First-principles data

Compound & Symmetry & System & Functional & Remark & Result \\
\hline
reaction Rh(C2H4)2(acac)(g) → Rh(s) + 2 C2H4(g) + 3/2 C2H2(g) + 2 CO(g) + 2 H2(g) & - & acac: acetylacetonate & r²SCAN+rVV10//rev-vdW-DF2 & this method missed its lab check, putting depositions too far uphill & E_elec(products) − E_elec(reactants) 7.59 eV; Gibbs free energy change at 200 °C for gaseous reactants and products each at 1 bar 2.17 eV; Gibbs free energy change at 300 °C for gaseous reactants and products each at 1 bar 1.20 eV; Gibbs free energy change at 400 °C for gaseous reactants and products each at 1 bar 0.24 eV \\
otherwise H-passivated (110) surface of Si & - & band of the Si-H stretch of SiH2 bonded to Cl and Ge (2 modes per cell) at the reacting site before the step SiH2Cl* → SiH* + HCl(g) (at two bonded surface atoms (Ge-SiH2Cl and Ge-H)), 1.3 nm² per periodic cell & GGA-PBEsol & - & mean harmonic wavenumber weighted by IR intensity 2150 cm^-1 \\
pristine β-Si3N4(0001) & - & band of the rock of CH3 bonded to N (mixed with the rock of CH3 bonded to C; the 3rd highest in wavenumber of 3 such; 3 modes per cell) at the reacting site after the step Hf(NEtMe)4 → Hf(NEtMe)3* + NEtMe*, 1.5 nm² per periodic cell & r²SCAN+rVV10 & such values missed their lab check in r2SCAN+rVV10; the product may have lower forms & position of the band's lowest-lying mode in the harmonic approximation 1066 cm^-1; highest harmonic frequency in the band 1095 cm^-1 \\
HexSH adsorbed on Mo(110), with half a layer of O in threefold hollows (2×1) & - & coverage 0.89 per nm², reacted: split into C6H13S (on Mo) and H (on Mo), 1 S-H bond opened & r²SCAN+rVV10 & not checked against measurements; other products may be lower & adsorption energy of the reacted state relative to the gas-phase molecule (negative if exothermic) -2.77 eV \\
gas-phase oxidative addition IrCp(CO) + CH4 → IrH(CH3)Cp(CO) & - & - & ωB97M-V//ωB97X-D3(BJ) & - & Eckart tunnelling correction κ (triplet path, highest transition state, 100 °C) 1.8; Eckart tunnelling correction κ (triplet path, highest transition state, 200 °C) 1.4; Eckart tunnelling correction κ (triplet path, highest transition state, 300 °C) 1.3; Eckart tunnelling correction κ (triplet path, highest transition state, 400 °C) 1.2 \\
amorphous SiO2 surface with OH at an areal density of 4.1 nm⁻² & - & C atom (in C11H24HfN3; bonded to 3 H and N; one of 6 alike) of reacted HfCp(NMe2)3 (turned into C11H24HfN3 (with H from the slab, on O)), adsorbate coverage of 0.69 per nm² & HSE06 ΔSCF on r²SCAN+rVV10 geometries & not checked against measurements; one small patch, and a learned potential made the glass; the surface is metastable, as it has a lower form; other products may be lower & C 1s core-level shift relative to C bonded to 3 H and one N in gas-phase CpHf(NMe2)3 -0.33 eV \\
bare m-ZrO2(-111) surface & - & Cl atom (bonded to O of the surface) of reacted Cl2 (split into Cl (on O) and Cl (on Zr)), adsorbate coverage of 0.75 per nm² & PBEsol ΔSCF on r²SCAN+rVV10 geometries & not checked against measurements; other products may be lower; less sure, as electrons probably drifted into a level that the hole pulls down & Cl 2p3/2 core-level shift (CLS) from Cl bonded to Cl in the free Cl2 molecule -2.29 eV \\
gaseous W(CO)5(N2)⁺ & - & doublet, cation of: pentacarbonyl(dinitrogen)tungsten & ωB97X-D3(BJ) & - & net Hirshfeld charge on the W atom 0.19 e; lowest CO ligand charge (Hirshfeld) 0.12 e; most positive Hirshfeld charge on a single CO ligand 0.13 e; Hirshfeld charge on the dinitrogen ligand 0.18 e; integrated spin density on the W atom (Hirshfeld partitioning) 0.65; lowest spin population on any one carbonyl ligand from Hirshfeld analysis 0.04 \\
side-chain bond scission in cyclo[C(C(CH)(CH3))CHCHC(CH2)CHCH]* to form cyclo[C(C(C)(CH3))CHCHC(CH2)CHCH]* and H* on Ru(0001) & - & - & rev-vdW-DF2 & not checked against measurements & reaction energy at infinite separation of the adsorbed species -0.35 eV \\
Ni adatom on free-standing graphene with a 21.8° tilt grain boundary of pentagon-heptagon pairs & - & where the atom settles on the sheet & r²SCAN+rVV10 & - & Bader charge on the Ni atom 0.55 e; site-projected moment of Ni (Hirshfeld scheme) 0.00 μB; total magnetic moment 0 μB; shortest Ni-C distance 2.04 Å \\
adlayer of RuCp on Ru/Si-terminated CsCl-type RuSi(110) & - & slab cell with a surface area of 1.7 nm² & rev-vdW-DF2 & - & WF at 0.6 per nm² 4.57 eV; q_Bader per adsorbate (average, 0.6 nm⁻²) -0.15 e; WF at 1.2 per nm² 4.24 eV; q_Bader per adsorbate (average, 1.2 nm⁻²) -0.18 e; WF at 1.8 per nm² 4.06 eV; q_Bader per adsorbate (average, 1.8 nm⁻²) -0.22 e \\
CH3CH(CH3)O adsorbate on the N/Ti-terminated TiN(100) facet & - & - & rev-vdW-DF2 & this method missed its lab check & formation energy relative to CH4(g), H2O(g) and H2(g) 0.84 eV \\
C & Fd-3m, cubic & Sb substitutional (SbC), net charge +1 e & r²SCAN & - & isotropic on-site force constant of Sb 60.6 eV/Å² \\
Cl-transfer step from adsorbed BHCl to the W(110) surface, BHCl* → BH* + Cl* & - & - & rev-vdW-DF2 & not checked against measurements & reaction energy at infinite separation of the adsorbed species -0.79 eV \\
a-HfO2 slab with 6.7 surface OH per nm² & - & CF3COOH adsorbed, in-plane cell area 1.19 nm² & ωB97M-V//r²SCAN+rVV10 & not checked against measurements; one patch of a glass that a learned potential made & energy change on adsorption of the intact molecule (negative if bound) -1.16 eV \\
dissociative electron ionisation of an isolated PHCl2 molecule into PCl2⁺, atomic hydrogen and 2 outgoing electrons & - & - & ωB97M-V//ωB97X-D3(BJ) & not checked against measurements & 0 K thermochemical limit for the reaction 11.56 eV \\
CuAl2 & I4/mcm & B trapped at a vacancy of Cu, B next to 2 Cu and 8 Al & RPBE on rescaled r²SCAN geometries & not checked against measurements & ZPE-uncorrected E_bind(B_i–vacancy) with attraction taken as positive 0.45 eV; Eb(B–vacancy) for interstitial B (positive = bound, incl. r²SCAN ZPE) 0.49 eV \\
Co & Fm-3m & free-standing 0.73 nm thick (110) film, 6 atomic layers & GGA-PBEsol & not checked against measurements & E − E_bulk per atom at 0 K 0.505 eV atom⁻¹; excess energy per unit nominal surface area at 0 K 2.87 J m⁻² \\
solid Al(iPr-guan)(NMe2)2 & - & molecular crystal, space group P21/c, Z = 4 in the primitive cell & rev-vdW-DF2 & - & ρ 1.076 g/cm³; lattice constant along the unique axis 15.057 Å \\
Re2Al & I4/mmm & interstitial C & r²SCAN & not checked against measurements & formation energy relative to the most stable C site in the extreme Re-rich limit, where a native defect has zero formation energy 0.00 eV; formation energy relative to the most stable C site in the extreme Al-rich limit, where a native defect has zero formation energy 0.00 eV; formation energy relative to the most stable C site, at the midpoint of the chemical potential range 0.00 eV \\
O-site F dopant in amorphous InGaZnO (In/Ga/Zn = 2/1/2) & - & O site originally coordinated by two Ga at 1.82 and 1.85 Å and one Zn at 1.98 Å & r²SCAN & a learned potential made the glass; not checked against measurements; one site in one model; in a larger cell the conduction band may take its electrons; includes a lasting rearrangement of the glass & (+/-) charge transition level below the CBM -1.15 eV \\
gaseous TaOF3 & - & name: trifluorooxotantalum & ωB97X-D3(BJ) & - & net Hirshfeld charge on the Ta atom 1.03 e; net Hirshfeld charge on the O atom -0.39 e; Hirshfeld charge on each F atom -0.21 e \\
N on O's site in amorphous In-Ga-Zn oxide (In:Ga:Zn = 5:1:6) & - & at an O site originally bonded to Zn at 2.02 Å, Zn at 2.03 Å, In at 2.17 Å, In at 2.19 Å & HSE06 (relaxed in HSE06) & a learned potential made the glass; not checked against measurements, and a related check on crystals missed; the RPA puts such levels lower in energy; one site in one model & (+/-) charge transition level below the CBM 0.40 eV \\
gas-phase oxidative addition IrCp(CO) + NH3 → IrH(NH2)Cp(CO) & - & - & PW6B95-D3(BJ)//ωB97X-D3(BJ) & the same calculation in ωB97M-V missed its lab check on activation energies; strong spin-orbit coupling is left out & activation enthalpy at 298 K relative to the separated reactants on the singlet surface -43.4 kJ/mol \\